With TASK, we obtain for TlIn3H4Se4 (space group P1) (on the lattice of TlIn3H4S4) a computed energy band gap of 2.4 eV.